Simulation summary

Within r2SCAN, La₃Ni₂Ga₃ (space group C2/m, #12) is found to have a permittivity at 633 nm (ε1) of -2.6 and a permittivity at 633 nm (ε2) of 22.

Within r2SCAN, Mg₂NiSi₂ (space group C2/m, #12) is found to have a permittivity at 633 nm (ε1) of 5.1 and a permittivity at 633 nm (ε2) of 15.